{"compound": "monoclinic Ti2Pd7", "space_group": "No. 12", "method": "EAM (force field)", "atomic volume [Å³ per atom]": 16.0}